Relaxed structures from a DFT study of F at the coincidence interface of Mo(110) with two sheets of graphene

They can include metastable forms and reference structures, such as a clean host or a free molecule. Learned potentials proposed many of the starting structures, and made any amorphous part.

A periodic cell (1 F and 127 Mo atoms), relaxed in r2SCAN+rVV10:
128
Lattice="12.5754 0 0 0 12.5754 0 0 0 12.5754" pbc="T T T"
Mo 3.098 0.001 -0.001
Mo 6.264 0 0.001
Mo 9.352 0 0
Mo 3.149 3.139 -0.001
Mo 6.294 3.144 0
Mo 9.447 3.144 0
Mo 0.032 3.153 -0.001
Mo 0.007 6.288 -0.001
Mo 3.156 6.288 0
Mo 6.294 6.288 0
Mo 9.438 6.288 0
Mo 0.033 9.421 0
Mo 3.149 9.438 0
Mo 6.296 9.433 0
Mo 9.449 9.432 0.001
Mo 1.566 1.57 1.568
Mo 4.721 1.57 1.57
Mo 7.869 1.571 1.569
Mo 11.046 1.609 1.605
Mo 1.582 4.723 1.573
Mo 4.722 4.714 1.57
Mo 7.868 4.715 1.569
Mo 11.012 4.724 1.569
Mo 1.583 7.853 1.573
Mo 4.723 7.863 1.57
Mo 7.868 7.863 1.57
Mo 11.011 7.854 1.571
Mo 1.568 11.005 1.569
Mo 4.722 11.007 1.569
Mo 7.87 11.008 1.569
Mo 11.046 10.97 1.604
Mo 3.149 0 3.138
Mo 6.294 0.001 3.142
Mo 9.446 0 3.144
Mo 0.002 3.141 3.139
Mo 3.138 3.136 3.135
Mo 6.289 3.146 3.145
Mo 9.446 3.138 3.137
Mo 0.008 6.288 3.147
Mo 3.154 6.288 3.144
Mo 6.295 6.288 3.146
Mo 9.438 6.288 3.145
Mo 0.002 9.435 3.14
Mo 3.137 9.44 3.135
Mo 6.289 9.431 3.145
Mo 9.446 9.438 3.137
Mo 0.031 0 3.152
Mo 1.583 1.574 4.721
Mo 4.722 1.57 4.712
Mo 7.869 1.571 4.713
Mo 11.012 1.572 4.722
Mo 1.583 4.716 4.714
Mo 4.726 4.716 4.715
Mo 7.866 4.717 4.715
Mo 11.013 4.717 4.714
Mo 1.583 7.862 4.714
Mo 4.726 7.861 4.714
Mo 7.867 7.861 4.715
Mo 11.013 7.86 4.714
Mo 1.583 11.002 4.722
Mo 4.723 11.006 4.712
Mo 7.869 11.006 4.713
Mo 11.012 11.005 4.722
Mo 0.007 0 6.288
Mo 3.154 0.001 6.288
Mo 6.293 0.001 6.288
Mo 9.439 0.001 6.288
Mo 0.008 3.147 6.287
Mo 3.154 3.145 6.287
Mo 6.295 3.148 6.288
Mo 9.438 3.146 6.288
Mo 0.003 6.288 6.287
Mo 3.149 6.288 6.287
Mo 6.291 6.288 6.288
Mo 9.426 6.289 6.287
Mo 0.008 9.429 6.287
Mo 3.154 9.431 6.288
Mo 6.296 9.428 6.287
Mo 9.438 9.43 6.288
Mo 1.583 1.574 7.852
Mo 4.723 1.57 7.862
Mo 7.869 1.571 7.862
Mo 11.012 1.572 7.852
Mo 1.583 4.715 7.86
Mo 4.726 4.715 7.86
Mo 7.867 4.715 7.86
Mo 11.013 4.716 7.86
Mo 1.583 7.861 7.86
Mo 4.726 7.862 7.86
Mo 7.867 7.86 7.86
Mo 11.013 7.86 7.86
Mo 1.583 11.002 7.853
Mo 4.723 11.007 7.862
Mo 7.869 11.006 7.862
Mo 11.013 11.004 7.853
Mo 0.034 0.001 9.423
Mo 3.151 0 9.436
Mo 6.295 0 9.433
Mo 9.448 0.001 9.432
Mo 0.001 3.141 9.435
Mo 3.137 3.135 9.439
Mo 6.289 3.145 9.431
Mo 9.446 3.138 9.437
Mo 0.009 6.288 9.428
Mo 3.155 6.288 9.43
Mo 6.296 6.288 9.428
Mo 9.439 6.288 9.43
Mo 0.002 9.435 9.435
Mo 3.138 9.439 9.439
Mo 6.29 9.431 9.431
Mo 9.447 9.438 9.438
Mo 1.569 1.572 11.004
Mo 4.722 1.57 11.005
Mo 7.87 1.57 11.007
Mo 11.048 1.606 10.971
Mo 1.584 4.723 11.001
Mo 4.723 4.714 11.006
Mo 7.868 4.715 11.004
Mo 11.012 4.723 11.004
Mo 1.582 7.853 11.002
Mo 4.723 7.863 11.006
Mo 7.868 7.862 11.004
Mo 11.012 7.853 11.005
Mo 1.568 11.004 11.004
Mo 4.723 11.006 11.004
Mo 7.87 11.007 11.006
Mo 11.049 10.97 10.97
F 11.519 12.573 12.573

A periodic cell (1 F and 128 Mo atoms), relaxed in r2SCAN+rVV10:
129
Lattice="12.5754 0 0 0 12.5754 0 0 0 12.5754" pbc="T T T"
Mo 0.012 3.131 0.003
Mo 3.146 3.141 0.005
Mo 6.278 3.131 0.004
Mo 3.146 6.285 0.002
Mo 6.286 6.285 -0.001
Mo 0.003 9.43 0.006
Mo 3.146 9.43 0.002
Mo 6.288 9.431 0.007
Mo 0.004 12.57 0.003
Mo 3.146 12.573 0.005
Mo 6.288 12.568 0.003
Mo 9.434 12.57 0.003
Mo 11.015 4.693 1.548
Mo 1.576 1.578 1.576
Mo 4.715 1.577 1.576
Mo 7.858 1.567 1.574
Mo 11.008 1.569 1.573
Mo 1.573 4.715 1.574
Mo 4.72 4.716 1.576
Mo 7.853 4.692 1.55
Mo 1.581 7.863 1.574
Mo 4.711 7.862 1.574
Mo 7.852 7.866 1.568
Mo 11.016 7.868 1.566
Mo 1.577 11.016 1.566
Mo 4.716 11.014 1.567
Mo 7.862 11.009 1.573
Mo 11.005 11.009 1.572
Mo 9.433 6.167 2.909
Mo 0.006 0.003 3.146
Mo 3.146 0.008 3.149
Mo 6.286 0.003 3.146
Mo 9.433 0.001 3.149
Mo 3.146 3.146 3.148
Mo 6.284 3.137 3.15
Mo 9.433 3.115 3.15
Mo 0.012 6.28 3.139
Mo 3.145 6.286 3.145
Mo 6.279 6.28 3.14
Mo 3.146 9.442 3.143
Mo 0.031 9.454 3.139
Mo 6.263 9.455 3.141
Mo 9.433 9.481 3.123
Mo 0.007 3.138 3.15
Mo 1.577 1.577 4.721
Mo 4.716 1.576 4.722
Mo 7.861 1.57 4.722
Mo 11.006 1.57 4.721
Mo 1.583 4.722 4.721
Mo 4.709 4.722 4.722
Mo 7.835 4.665 4.722
Mo 11.032 4.665 4.72
F 9.438 7.075 4.722
Mo 1.62 7.866 4.72
Mo 4.673 7.865 4.722
Mo 7.621 7.977 4.723
Mo 11.249 7.982 4.718
Mo 1.584 11.021 4.721
Mo 4.708 11.02 4.722
Mo 7.863 11.03 4.722
Mo 11.005 11.031 4.721
Mo 0.007 0.004 6.297
Mo 3.146 0.008 6.294
Mo 6.286 0.003 6.296
Mo 9.434 0.002 6.294
Mo 0.007 3.137 6.292
Mo 3.146 3.146 6.293
Mo 6.285 3.137 6.293
Mo 9.434 3.116 6.293
Mo 0.011 6.28 6.302
Mo 3.146 6.286 6.297
Mo 6.28 6.279 6.304
Mo 3.146 9.442 6.3
Mo 0.031 9.456 6.302
Mo 6.261 9.454 6.303
Mo 9.434 9.483 6.32
Mo 9.43 6.168 6.534
Mo 1.577 1.578 7.867
Mo 4.716 1.577 7.867
Mo 7.859 1.567 7.869
Mo 11.009 1.568 7.869
Mo 1.573 4.717 7.867
Mo 4.719 4.716 7.868
Mo 7.852 4.692 7.893
Mo 11.016 4.691 7.893
Mo 1.581 7.862 7.867
Mo 4.711 7.863 7.869
Mo 7.851 7.867 7.876
Mo 11.015 7.866 7.873
Mo 1.576 11.015 7.875
Mo 4.716 11.015 7.877
Mo 7.863 11.008 7.871
Mo 11.006 11.01 7.869
Mo 0.012 3.133 9.438
Mo 3.145 3.141 9.437
Mo 6.279 3.13 9.44
Mo 9.434 3.127 9.447
Mo 0.005 6.285 9.443
Mo 3.145 6.285 9.44
Mo 6.287 6.284 9.444
Mo 0.005 9.431 9.435
Mo 3.146 9.43 9.441
Mo 6.288 9.43 9.436
Mo 9.434 9.425 9.446
Mo 0.004 12.57 9.439
Mo 3.146 12.573 9.438
Mo 6.288 12.569 9.439
Mo 9.434 12.57 9.439
Mo 9.434 6.282 9.482
Mo 1.574 1.574 11.009
Mo 4.718 1.574 11.009
Mo 7.861 1.564 11.01
Mo 11.007 1.563 11.008
Mo 1.578 4.717 11.009
Mo 4.714 4.716 11.009
Mo 7.855 4.705 11.009
Mo 11.012 4.705 11.009
Mo 1.577 7.862 11.008
Mo 4.714 7.862 11.01
Mo 7.858 7.861 11.009
Mo 11.009 7.861 11.008
Mo 1.574 11.007 11.008
Mo 4.718 11.006 11.009
Mo 7.861 11.001 11.009
Mo 11.007 11.001 11.009
Mo 9.433 6.281 12.537
Mo 9.433 3.126 12.571
Mo 0.005 6.284 12.574
Mo 9.433 9.425 12.572

A periodic cell (1 F and 128 Mo atoms), relaxed in r2SCAN+rVV10:
129
Lattice="12.5754 0 0 0 12.5754 0 0 0 12.5754" pbc="T T T"
F 1.577 0.001 0.769
Mo 4.726 1.582 1.574
Mo 7.86 1.575 1.57
Mo 10.992 1.581 1.575
Mo 4.719 4.722 1.57
Mo 7.859 4.719 1.569
Mo 11 4.723 1.57
Mo 1.572 4.759 1.573
Mo 1.571 7.816 1.573
Mo 4.718 7.853 1.57
Mo 7.859 7.856 1.569
Mo 11 7.853 1.571
Mo 4.724 10.993 1.574
Mo 7.859 11 1.57
Mo 10.992 10.994 1.577
Mo 1.571 1.81 1.687
Mo 1.568 10.767 1.685
Mo 6.297 0 3.132
Mo 9.422 0 3.133
Mo 6.286 3.146 3.138
Mo 9.432 3.146 3.139
Mo 3.149 6.288 3.149
Mo 6.29 6.288 3.138
Mo 9.427 6.288 3.138
Mo 12.569 6.288 3.15
Mo 6.287 9.43 3.139
Mo 9.432 9.429 3.138
Mo 3.172 -0.001 3.19
Mo 12.547 0 3.191
Mo 3.152 3.173 3.161
Mo 12.565 3.171 3.163
Mo 3.153 9.403 3.162
Mo 12.566 9.404 3.162
Mo 1.571 1.573 4.738
Mo 4.721 1.571 4.716
Mo 7.859 1.573 4.71
Mo 10.997 1.573 4.717
Mo 1.572 4.727 4.728
Mo 4.726 4.719 4.723
Mo 7.858 4.715 4.714
Mo 10.993 4.718 4.723
Mo 1.571 7.849 4.728
Mo 4.725 7.858 4.722
Mo 7.858 7.86 4.713
Mo 10.992 7.857 4.724
Mo 1.571 11.002 4.738
Mo 4.72 11.004 4.716
Mo 7.859 11.003 4.71
Mo 10.998 11.004 4.717
Mo -0.001 0 6.287
Mo 3.145 0 6.285
Mo 6.29 0 6.277
Mo 9.429 0 6.278
Mo 3.147 3.148 6.287
Mo 6.29 3.146 6.276
Mo 9.429 3.146 6.277
Mo 12.572 3.148 6.287
Mo 0 6.288 6.292
Mo 3.145 6.288 6.291
Mo 6.288 6.288 6.282
Mo 9.432 6.288 6.281
Mo 3.147 9.427 6.287
Mo 6.29 9.43 6.277
Mo 9.429 9.43 6.278
Mo 12.572 9.428 6.286
Mo 7.86 1.573 7.846
Mo 7.86 11.002 7.847
Mo 1.572 1.572 7.852
Mo 4.719 1.575 7.851
Mo 11 1.575 7.851
Mo 1.572 4.718 7.86
Mo 4.717 4.718 7.861
Mo 7.859 4.716 7.857
Mo 11.002 4.718 7.861
Mo 1.571 7.857 7.861
Mo 4.717 7.858 7.86
Mo 7.859 7.859 7.857
Mo 11.002 7.857 7.861
Mo 1.571 11.003 7.853
Mo 4.72 11 7.851
Mo 11 11.001 7.852
Mo 0 0.001 9.402
Mo 3.146 0 9.399
Mo 6.299 0.001 9.409
Mo 9.421 0 9.41
Mo 0 3.15 9.422
Mo 3.143 3.149 9.422
Mo 6.291 3.155 9.413
Mo 9.43 3.154 9.415
Mo 0 6.288 9.429
Mo 3.146 6.288 9.428
Mo 6.289 6.288 9.425
Mo 9.432 6.288 9.424
Mo 0.001 9.426 9.422
Mo 3.144 9.426 9.422
Mo 6.29 9.421 9.414
Mo 9.43 9.421 9.415
Mo 1.573 1.599 10.947
Mo 1.572 10.975 10.947
Mo 4.745 1.581 10.975
Mo 7.86 1.578 10.988
Mo 10.976 1.581 10.976
Mo 1.571 4.725 11.005
Mo 4.718 4.715 10.999
Mo 7.859 4.719 11
Mo 11.002 4.715 10.999
Mo 1.571 7.85 11.006
Mo 4.718 7.86 10.999
Mo 7.86 7.857 11
Mo 11.001 7.861 10.999
Mo 4.745 10.993 10.974
Mo 7.859 10.998 10.988
Mo 10.975 10.995 10.977
Mo 3.39 0.002 12.451
Mo 12.333 -0.001 12.456
Mo 6.334 0 12.564
Mo 9.386 0 12.565
Mo 6.295 3.147 12.567
Mo 9.425 3.148 12.568
Mo 3.153 3.155 12.562
Mo 12.566 3.155 12.563
Mo 3.147 6.288 12.568
Mo 6.291 6.288 12.569
Mo 9.428 6.288 12.569
Mo 12.572 6.288 12.569
Mo 3.154 9.421 12.564
Mo 6.295 9.428 12.567
Mo 9.426 9.428 12.567
Mo 12.567 9.42 12.564

A periodic cell (88 C, 1 F and 96 Mo atoms), relaxed in r2SCAN+rVV10 with the first 60 atoms held:
185
Lattice="1.8149 10.2666 0 -9.9819 5.1333 0 1.5356 -0.8638 19.158" pbc="T T T"
C -5.473 10.73 13.515
C -4.086 11.024 13.556
C -4.894 8.398 13.664
C -3.52 8.694 13.7
C -5.863 9.403 13.68
C -3.122 10.023 13.72
C -6.438 11.729 13.681
C -6.036 13.057 13.738
C -4.665 13.352 13.743
C -3.699 12.345 13.768
C -5.284 7.086 13.942
C -6.088 4.4 14.004
C 2.191 6.304 14.019
C -2.564 7.698 13.98
C -7.204 9.109 14.049
C -6.99 14.052 14.034
C -4.173 2.376 14.132
C -4.732 4.732 14.127
C -8.411 5.111 14.133
C -7.046 5.419 14.098
C -4.325 6.07 14.054
C -2.96 6.374 14.087
C -6.639 6.76 14.107
C -1.772 10.313 14.091
C 1.794 4.966 14.169
C 1.209 7.289 14.19
C -7.604 7.77 14.231
C -1.184 7.99 14.183
C 1.611 8.627 14.218
C -0.783 9.33 14.216
C 0.599 0.989 14.321
C -1.795 1.696 14.327
C 0.995 2.318 14.279
C -3.769 3.719 14.279
C -2.386 4.034 14.284
C 0.403 4.657 14.289
C -1.989 5.363 14.285
C -0.193 6.996 14.263
C 0.618 9.624 14.3
C -1.373 11.651 14.26
C -0.797 0.695 14.408
C -1.396 3.029 14.396
C 0.005 3.324 14.389
C -0.593 5.658 14.356
Mo -6.158 7.075 16.447
Mo 1.085 1.962 16.542
Mo -7.962 4.524 16.469
Mo -5.227 4.489 16.457
Mo -2.489 4.467 16.54
Mo -3.43 7.044 16.461
Mo 2.043 7.047 16.482
Mo -0.707 7.073 16.534
Mo -7.042 9.609 16.457
Mo -4.327 9.641 16.536
Mo -1.64 9.649 16.503
Mo 1.114 9.608 16.546
Mo -5.235 12.199 16.531
Mo -2.529 12.222 16.48
Mo -1.604 1.899 16.568
Mo 0.206 4.518 16.552
Mo -3.148 2.799 1.738
Mo -0.414 2.792 1.731
Mo -9.492 5.357 1.725
Mo -6.781 5.369 1.719
Mo -4.06 5.37 1.728
Mo -1.323 5.362 1.737
Mo -7.683 7.928 1.717
Mo -4.963 7.936 1.718
Mo -2.232 7.926 1.732
Mo 0.488 7.929 1.732
Mo -8.587 10.497 1.727
Mo -5.872 10.496 1.718
Mo -3.144 10.494 1.733
Mo -0.424 10.496 1.736
Mo -6.775 13.062 1.717
Mo -4.059 13.064 1.724
Mo -1.328 1.512 3.949
Mo -7.679 4.083 3.943
Mo -4.96 4.086 3.94
Mo -3.139 6.646 3.948
Mo -5.877 6.656 3.931
Mo -6.778 9.213 3.939
Mo -4.049 9.209 3.941
Mo 1.397 9.211 3.945
Mo -7.686 11.785 3.946
Mo -4.961 11.784 3.934
Mo -2.235 11.78 3.943
Mo -2.232 4.079 3.955
Mo 0.487 4.08 3.951
Mo -8.592 6.645 3.953
Mo -0.423 6.646 3.955
Mo -1.324 9.208 3.952
Mo -4.085 5.391 6.136
Mo -4.959 7.934 6.14
Mo -5.868 10.498 6.122
Mo -3.125 10.513 6.143
Mo -6.778 13.062 6.146
Mo -4.039 13.082 6.146
Mo 0.504 0.213 6.174
Mo -3.131 2.814 6.173
Mo -0.4 2.77 6.2
Mo -6.775 5.367 6.164
Mo -1.346 5.364 6.205
Mo 1.38 5.353 6.16
Mo -7.686 7.911 6.162
Mo -2.24 7.917 6.193
Mo 0.484 7.925 6.208
Mo -0.402 10.47 6.16
Mo -2.358 4.154 8.238
Mo -1.328 1.366 8.279
Mo -7.685 4.102 8.338
Mo -4.926 4.077 8.333
Mo -5.851 6.65 8.322
Mo -6.785 9.202 8.302
Mo -4.061 9.254 8.285
Mo -7.651 11.735 8.312
Mo -4.952 11.821 8.278
Mo -2.232 11.765 8.339
Mo 0.586 4.123 8.366
Mo -8.527 6.604 8.38
Mo -0.389 6.636 8.409
Mo -3.137 6.666 8.384
Mo -1.364 9.237 8.357
Mo 1.384 9.179 8.38
F -1.004 3.124 9.378
C -6.513 10.505 10.431
C -5.105 10.801 10.431
C -5.915 8.171 10.478
C -4.51 8.469 10.518
C -4.107 9.796 10.51
C -2.713 10.115 10.5
C -4.701 12.131 10.51
C -7.1 12.851 10.53
C -5.701 13.138 10.474
C -7.118 4.207 10.589
C -6.315 6.834 10.612
C -6.922 9.169 10.571
C -7.5 11.512 10.573
C -3.301 12.447 10.586
C -5.713 4.5 10.66
C -5.316 5.841 10.681
C 1.108 6.051 10.723
C -3.531 7.454 10.696
C -2.159 7.756 10.719
C -1.748 9.1 10.656
C -2.304 11.46 10.689
C -4.718 3.515 10.784
C -8.106 5.209 10.786
C -3.926 6.13 10.841
C -7.716 6.545 10.79
C 0.149 7.069 10.764
C 0.561 8.416 10.76
C 1.921 8.733 10.772
C -0.393 9.442 10.814
C -1.207 6.737 10.911
C -8.294 8.866 10.886
C 0.51 -0.217 11.004
C 0.713 4.729 11.024
C -2.788 1.495 11.131
C 1.302 2.403 11.089
C -0.002 10.754 11.138
C -3.372 3.808 11.203
C -2.977 5.139 11.196
C -0.444 0.775 11.298
C -1.6 5.441 11.28
C -0.625 4.449 11.444
C -0.04 2.105 11.461
C -2.418 2.805 11.454
C -1.023 3.113 11.623
Mo -6.164 3.216 18.641
Mo -7.05 5.779 18.636
Mo -4.333 5.791 18.631
Mo -5.224 8.354 18.636
Mo -6.144 10.93 18.647
Mo 0.213 0.649 18.704
Mo -3.448 3.212 18.676
Mo -0.699 3.216 18.716
Mo 2.048 3.225 18.669
Mo -1.609 5.784 18.695
Mo 1.134 5.792 18.671
Mo -2.513 8.338 18.663
Mo 0.205 8.345 18.679
Mo 2.923 8.355 18.668
Mo -3.433 10.903 18.658
Mo -0.722 10.903 18.683

A periodic cell (88 C, 1 F and 96 Mo atoms), relaxed in r2SCAN+rVV10 with the first 60 atoms held:
185
Lattice="1.8149 10.2666 0 -9.9819 5.1333 0 1.5356 -0.8638 19.158" pbc="T T T"
C -5.473 10.73 13.515
C -4.086 11.024 13.556
C -4.894 8.398 13.664
C -3.52 8.694 13.7
C -5.863 9.403 13.68
C -3.122 10.023 13.72
C -6.438 11.729 13.681
C -6.036 13.057 13.738
C -4.665 13.352 13.743
C -3.699 12.345 13.768
C -5.284 7.086 13.942
C -6.088 4.4 14.004
C 2.191 6.304 14.019
C -2.564 7.698 13.98
C -7.204 9.109 14.049
C -6.99 14.052 14.034
C -4.173 2.376 14.132
C -4.732 4.732 14.127
C -8.411 5.111 14.133
C -7.046 5.419 14.098
C -4.325 6.07 14.054
C -2.96 6.374 14.087
C -6.639 6.76 14.107
C -1.772 10.313 14.091
C 1.794 4.966 14.169
C 1.209 7.289 14.19
C -7.604 7.77 14.231
C -1.184 7.99 14.183
C 1.611 8.627 14.218
C -0.783 9.33 14.216
C 0.599 0.989 14.321
C -1.795 1.696 14.327
C 0.995 2.318 14.279
C -3.769 3.719 14.279
C -2.386 4.034 14.284
C 0.403 4.657 14.289
C -1.989 5.363 14.285
C -0.193 6.996 14.263
C 0.618 9.624 14.3
C -1.373 11.651 14.26
C -0.797 0.695 14.408
C -1.396 3.029 14.396
C 0.005 3.324 14.389
C -0.593 5.658 14.356
Mo -6.158 7.075 16.447
Mo 1.085 1.962 16.542
Mo -7.962 4.524 16.469
Mo -5.227 4.489 16.457
Mo -2.489 4.467 16.54
Mo -3.43 7.044 16.461
Mo 2.043 7.047 16.482
Mo -0.707 7.073 16.534
Mo -7.042 9.609 16.457
Mo -4.327 9.641 16.536
Mo -1.64 9.649 16.503
Mo 1.114 9.608 16.546
Mo -5.235 12.199 16.531
Mo -2.529 12.222 16.48
Mo -1.604 1.899 16.568
Mo 0.206 4.518 16.552
Mo -3.138 2.808 1.739
Mo -0.405 2.802 1.727
Mo -9.483 5.368 1.722
Mo -6.77 5.377 1.716
Mo -4.05 5.38 1.728
Mo -1.314 5.374 1.734
Mo -7.669 7.938 1.712
Mo -4.955 7.946 1.716
Mo -2.222 7.937 1.733
Mo 0.498 7.939 1.725
Mo -8.577 10.505 1.724
Mo -5.86 10.507 1.717
Mo -3.135 10.503 1.732
Mo -0.415 10.507 1.735
Mo -6.765 13.071 1.716
Mo -4.044 13.073 1.724
Mo -7.657 4.092 3.928
Mo -4.943 4.103 3.948
Mo -2.217 4.099 3.944
Mo 0.502 4.097 3.939
Mo -8.574 6.661 3.938
Mo -5.858 6.666 3.937
Mo -3.13 6.667 3.943
Mo -0.405 6.668 3.949
Mo -6.762 9.229 3.932
Mo -4.032 9.227 3.94
Mo -1.306 9.229 3.949
Mo 1.407 9.231 3.943
Mo -7.67 11.802 3.941
Mo -4.943 11.798 3.934
Mo -1.312 1.532 3.953
Mo -2.219 11.799 3.95
Mo 0.543 0.218 6.133
Mo -7.678 7.935 6.15
Mo -4.942 7.957 6.134
Mo -5.85 10.52 6.117
Mo -3.108 10.536 6.145
Mo -6.758 13.081 6.137
Mo -0.407 2.804 6.176
Mo -3.141 2.851 6.184
Mo -6.755 5.385 6.161
Mo -4.049 5.404 6.16
Mo -1.321 5.414 6.158
Mo 1.394 5.373 6.154
Mo -2.214 7.958 6.195
Mo 0.51 7.964 6.199
Mo -0.381 10.519 6.192
Mo -4.024 13.107 6.154
Mo -1.162 1.446 8.217
Mo -7.686 4.112 8.326
Mo -2.206 4.264 8.265
Mo -5.847 6.661 8.323
Mo -6.755 9.21 8.285
Mo -4.06 9.296 8.289
Mo -7.651 11.765 8.3
Mo -4.924 11.836 8.279
Mo 0.515 4.125 8.358
Mo -4.988 4.151 8.366
Mo -8.595 6.676 8.354
Mo -3.119 6.716 8.356
Mo -0.368 6.654 8.374
Mo 1.406 9.213 8.379
Mo -1.343 9.254 8.389
Mo -2.292 11.769 8.367
F -2.479 2.503 9.343
C -6.548 10.288 10.433
C -5.14 10.581 10.404
C -5.953 7.951 10.455
C -4.55 8.239 10.483
C -6.952 8.957 10.53
C -4.147 9.575 10.526
C -7.541 11.294 10.545
C -4.734 11.917 10.522
C -5.741 12.918 10.471
C -7.159 3.988 10.597
C 1.053 5.839 10.558
C -6.357 6.616 10.576
C -2.764 9.9 10.624
C -7.143 12.625 10.552
C -5.751 4.276 10.693
C 0.643 4.495 10.741
C -8.152 4.981 10.747
C -5.359 5.615 10.69
C -7.757 6.321 10.713
C 0.093 6.858 10.694
C -3.58 7.224 10.697
C -2.216 7.54 10.703
C -8.347 8.639 10.652
C -1.802 8.886 10.721
C -3.345 12.223 10.744
C -1.265 6.514 10.805
C 0.506 8.197 10.809
C 1.871 8.502 10.795
C 1.237 2.173 10.864
C -4.775 3.288 10.948
C -3.983 5.904 10.884
C -0.451 9.215 10.938
C -2.366 11.23 10.9
C 2.269 9.823 10.971
C -1.663 5.203 11.117
C -0.694 4.194 11.151
C -3.035 4.91 11.207
C -0.498 0.545 11.295
C -0.107 1.881 11.276
C -0.068 10.515 11.304
C -3.444 3.585 11.364
C -1.048 11.509 11.387
C -1.073 2.885 11.468
C -2.472 2.58 11.574
Mo -6.158 3.22 18.641
Mo -7.045 5.783 18.635
Mo -4.327 5.795 18.629
Mo -5.22 8.357 18.635
Mo -6.137 10.934 18.643
Mo 0.217 0.653 18.703
Mo -3.442 3.215 18.674
Mo -0.696 3.221 18.715
Mo 2.051 3.23 18.666
Mo -1.605 5.789 18.695
Mo 1.138 5.796 18.67
Mo -2.507 8.342 18.665
Mo 0.21 8.35 18.677
Mo 2.927 8.36 18.666
Mo -3.43 10.907 18.657
Mo -0.718 10.907 18.683
